Simulation summary

r2SCAN+rVV10 predicts that CsAu5Te3 [P21/m] has a formation enthalpy of -0.21 eV/atom.
DFT (PBE) gives orthorhombic BaY₂NiO₅ [Immm] a formation enthalpy of -2.70 eV/atom.
DFT (r2SCAN) gives monoclinic Li₅Tm₃Mg₂N₆ [C2] a formation enthalpy of -1.13 eV/atom.
DFT (r2SCAN) gives cubic CsNbN₂ [Fd3̄m] a formation enthalpy of -1.01 eV/atom.
DFT (PBE) predicts that tetragonal NdTe₂ [I4/mmm] has a formation enthalpy of -1.22 eV/atom.
DFT (r2SCAN) gives K3VS4 [I-43m] a formation enthalpy of -1.34 eV/atom.
DFT (r2SCAN) gives Lu2CuNbO6 [Pnnm] a formation enthalpy of -3.02 eV/atom.
DFT (r2SCAN) predicts that tetragonal Ca₂CoO₄ [I4/mmm] has a formation enthalpy of -2.33 eV/atom.
hybrid DFT (HSE06) predicts that trigonal Ba₂Sr₂Ta₂O₉ [P3̄m1] has a formation enthalpy of -3.06 eV/atom.
DFT (r2SCAN) gives monoclinic KSiBO₄ [Cm] a formation enthalpy of -2.73 eV/atom.
DFT (PBE) gives Ba2EuI4Cl2 [Cc] a formation enthalpy of -1.98 eV/atom.
DFT (r2SCAN) predicts that Dion–Jacobson perovskite RbSr₂Nb₃O₁₀ has a formation enthalpy of -3.06 eV/atom.
DFT (r2SCAN) gives ErRhZn [Pnma] a formation enthalpy of -0.80 eV/atom.
r2SCAN+rVV10 gives orthorhombic ordered Ba₂Cd₀.₅Zn₀.₅P₂ [I222] a formation enthalpy of -1.07 eV/atom.
r2SCAN+U gives CoPa2O6 [I41/acd] a formation enthalpy of -3.38 eV/atom.
r2SCAN+rVV10 gives tetragonal Zn₂GeTe₄ [I4̄2m] a formation enthalpy of -0.31 eV/atom.